Computed values

At the GGA-PBEsol level, an isolated sheet of Sn3Se3S2O shows a mixing energy relative to isostructural Sn3Se4S2 and Sn3S2O4 sheets of 45.87 meV atom⁻¹.